Calculated properties

CdPTe₃ (space group R3̄, #148) | rev-vdW-DF2 | V/N: 30.2 Å^3/atom
Cr2S3O10 (space group P21/m) | PBE+U | net spin moment: 0.00 μB/atom